First-principles data

Calculations on an O atom (bonded to 2 In, 1 Ga and 1 Zn; to 1 In, 1 Ga and 1 Zn without the defect; 2.60 Å from the defect) at an O vacancy holding two H (charge +2; as one H on metal and a hydroxyl; the missing O was bonded to 3 In and 1 Zn; nearest metals In at 2.0 Å, In at 2.3 Å, In at 2.4 Å, Zn at 2.4 Å and Zn at 3.0 Å) in non-crystalline InGaZnO4 with LAK on r²SCAN geometries (remark: such values missed their lab check; a learned potential made the glass; the sign means little, as η is near 1) yield a ¹⁷O QCC (C_Q) of -2.44 MHz.